Simulation summary

crystal; symmetry; functional; cell volume per atom [Å³/atom]
Ru2NbTi; P4/mmm; GGA-PBEsol; 14.8
TaBr2F2; Cmmm; r²SCAN+rVV10; 21.2